We ran r²SCAN on vacancy-assisted Mo migration in cubic NiSi2 (Fm-3m) (on Ni's site, paired with a vacancy of Ni) and found that its net atomic charge of Mo from Bader analysis, lowest-energy state is -0.25 e, its magnetic moment of Mo in the lowest-energy state is 0 μB, its ΔV_rel (ground state) is 2.0 Å3 and its minimum Mo-Si distance in the ground state is 2.42 Å.
When an extra Mo atom in amorphous sp²-bonded BN (charge 0, mean over cells' lowest sites) is calculated with r²SCAN (remark: the glass is a bond-switching model), the net atomic charge of Mo from Bader analysis is 1.17 e and the total spin magnetic moment is 1.3 μB.
When an added Mo atom in a-TiSi2O6 (charge +2, mean over cells' lowest sites) is calculated with r²SCAN (remark: a learned potential made the glass), the net atomic charge of Mo from Bader analysis is 1.88 e and the total spin magnetic moment is 2 μB.
We ran r²SCAN on an added Mo atom in a-MgSiO3 (charge +1, mean over cells) (remark: a learned potential made the glass) and found that its Bader atomic charge of Mo at the migration starting point is 0.85 e, its total spin magnetic moment at the initial NEB endpoint is 5 μB, its shortest interatomic distance to Mo in the initial state of migration is 2.14 Å and its host strain energy at the start of the migration path is 0.91 eV.
We ran r²SCAN on the (Re(Mo) + N(S)) complex in 2H-MoS2 (P63/mmc) (2H polytype, at the measured lattice, charge 0, atom: Mo with 1 N at 2.03 Å and 5 S at 2.41 to 2.42 Å, 2.0 Å from the defect) and found that its QTAIM atomic charge of Mo in the ground state is 1.41 e and its defect-induced change in the Bader charge on molybdenum is 0.15 e.
We ran r²SCAN on a Mo(Al) center in cubic AlRh (Pm-3m) and found that its q_Bader(Mo) is 0.70 e, its atomic magnetic moment of molybdenum is 1.49 μB, its Ω_rel is 6.0 Å3, its minimum Mo-Rh distance is 2.63 Å and its minimum Mo-Al distance is 2.96 Å.
We ran r²SCAN on an added Mo atom in a-La2O3 (charge +5, mean over cells) (remark: a learned potential made the glass) and found that its Bader atomic charge of Mo at the migration starting point is 2.49 e, its total spin magnetic moment at the initial NEB endpoint is 1 μB, its shortest interatomic distance to Mo in the initial state of migration is 1.82 Å and its host strain energy at the start of the migration path is 11.95 eV.
When a surface Mo atom (bonded to 10 Mo, and to 2 C and Co of the adsorbate; 0.1 Å below the adsorbate-free surface's top heavy atom; one of 2 alike) beside the adsorbed product of the step CCTBA → CO* + C11H10Co2O5* (CCTBA dissociates at its Co-C bond) on bare Mo(110) surface (coverage 0.89 per nm²) is calculated with r2SCAN on r2SCAN+rVV10 geometries (remark: the product may have lower forms), the atoms-in-molecules (AIM) charge on Mo in the ground state is 0.35 e, the Mo Bader charge (core-hole state, incl. hole charge) is -0.13 e and the spread of the Mo 3d5/2 initial-state shifts across like atoms (highest minus lowest) is 0.31 eV.
When interstitial Mo in ZrSi2 (Cmcm) is calculated with r²SCAN, the q_Bader(Mo) is -0.59 e, the atomic magnetic moment of molybdenum is 0 μB, the Ω_rel is 23.8 Å3, the minimum Mo-Si distance is 2.34 Å and the minimum Mo-Zr distance is 2.91 Å.
We ran r²SCAN on Mo(i) migration in hexagonal Pd2Si (P-62m) and found that its net atomic charge of Mo from Bader analysis, lowest-energy state is 0.61 e, its magnetic moment of Mo in the lowest-energy state is 0 μB, its ΔV_rel (ground state) is 20.1 Å3, its minimum Mo-Si distance in the ground state is 2.43 Å and its minimum Mo-Pd distance in the ground state is 2.47 Å.